Ba$_{2}$ScBiO$_{2}$Te$_{3}$ (Cm)
functional: HSE06
calculated band gap: 2.54 eV

Cu2VS4 (P-42m)
functional: r2SCAN+D3(BJ)
calculated band gap: 0.00 eV

Nb$_{3}$Mo$_{3}$CN$_{5}$ (P3m1), C-site B, on 1 of 4 sublattice sites
functional: r2SCAN
mean density of states in a window of roughly ±0.4 eV centred on E$_{F}$: 0.437 states/eV per atom

CdHgSSe (P3m1), (11-20) surface, 6.3 Å film
functional: LDA
ionisation energy: 5.89 eV

MnPd$_{14}$Ga (P4/mmm), Pd-site Zn (site 2 of 5), on 1 of 28 sublattice sites
functional: PBEsol
mean density of states in a window of roughly ±0.4 eV centred on E$_{F}$: 1.090 states/eV per atom
DOS spin polarization near E$_{F}$: 0.27 %
largest single-site spin moment (m$_{max}$): 3.937 Bohr magnetons

cadmium fluoride (110) (P4$_{2}$/mnm), 7.2 Å thick
functional: WC
conduction band minimum below the vacuum level: 5.52 eV
lab value: CdF2 (fluorite, Fm-3m): electron affinity 4 eV (single crystal, photoemission yield)

Cu$_{4}$Al$_{3}$GaSe$_{2}$Te$_{6}$ (P1)
functional: PBEsol+D3(BJ)
calculated band gap: 0.00 eV

BeZn2STe2 (P63mc)
functional: PBEsol
volume per atom: 23.0 Å3/atom

Y2S3 (Pnma), (010) surface, 7.7 Å film
functional: HSE06
conduction band minimum below the vacuum level: 3.52 eV

Zr$_{2}$Ti$_{2}$Cr$_{3}$N$_{7}$ (R3m), N-site C (site 1 of 7), 14.3% C-doped
functional: PBEsol
mean density of states in a window of roughly ±0.4 eV centred on E$_{F}$: 0.457 states/eV per atom
DOS spin polarization near E$_{F}$: 14.80 %
total magnetic moment per cell: 5.825 Bohr magnetons
largest single-site spin moment (m$_{max}$): 2.100 Bohr magnetons

BaLaNO (R3m), (11-20) surface, 11.3 Å film
functional: r2SCAN+rVV10
conduction band minimum below the vacuum level: 1.13 eV

Nb$_{2}$W$_{3}$Mo$_{4}$ (0001) (P-3m1), 16.6 Å thick
functional: r2SCAN
vacuum work function: 4.06 eV